Computed values

When SiC in P3m1 is calculated with DFT (r2SCAN) (remark: doubtful: it includes the strain energy of another functional's geometry), the structural energy difference relative to the P63mc form is 0.93 meV atom⁻¹.
We ran DFT (r2SCAN) on sphalerite (zinc sulfide) and found that its structural energy difference relative to the P63mc form is -0.63 meV atom⁻¹.